First-principles data

With DFT-LDA, we obtain for W<sub>2</sub>MoS<sub>9</sub> in Cmmm (at 4.5 GPa) a density of states within about 0.4 eV of the Fermi level of 0.651 states/eV per atom.
Calculations on Ta<sub>2</sub>WMoS<sub>8</sub> in Cm with rev-vdW-DF2 yield a density of states within about 0.4 eV of the Fermi level of 0.394 states/eV per atom.